DFT results

DFT-r2SCAN run on an O dangling bond (backed by one Si) near the interface of SiO2 on Si(111) (model 2), 0.7 Å into the amorphous SiO2 from interface 2, Fermi level at the VBM of Si, against H2 molecules (remark: one site in one model; not checked against measurements) finished: formation energy starting from the H-saturated site, charge state q = 0 = 2.01 eV, formation energy starting from the H-saturated site, charge state q = -1 = 2.17 eV